According to PBE, sphalerite (zinc sulfide) has an ε(0) of 9.5. When ZnS (F-43m) is measured, the static permittivity is 8.4 (cubic).
According to PBE, ZrSi4GeN8 (I-4) has an ε(0) of 14.8.
At the PBEsol level, ordered Cs0.5Rb0.5H (P4/mmm, tetragonal) shows an ε(0) of 10.8.
According to PBE+D3(BJ), CdGeCl6 (R3) has an ε(0) of 6.7.